Computed values

| compound | symmetry | system | method | input longitudinal modulus for the AMSET calculation [GPa] |
|---|---|---|---|---|
| CaCd2Se3 | Imm2, orthorhombic | - | strained cells' stresses (r²SCAN+rVV10) | 58 |
| BaTe3O7 | P21/c, monoclinic | - | strained cells' stresses (r²SCAN) | 64 |
| chalcopyrite zinc germanium phosphide | I-42d, tetragonal | temperature: 300, bands: hse06, carriers: holes, doping: 19 | strained cells' stresses (r²SCAN) | 158 |
| Ba3TaAs3O | Pnma, orthorhombic | - | strained cells' stresses (r²SCAN+rVV10) | 65 |
| Hf2ZrN4 | Cmcm, orthorhombic | - | strained cells' stresses (r²SCAN) | 431 |
| Zn3TeSe2 | Cc, monoclinic | - | strained cells' stresses (r²SCAN) | 97 |
| BiScS3 | Pnma, orthorhombic | temperature: 600, bands: hse06, carriers: holes, doping: 19 | strained cells' stresses (r²SCAN+rVV10) | 80 |
| ZnIn2SnP4 | I-42m, tetragonal | - | strained cells' stresses (r²SCAN+rVV10) | 124 |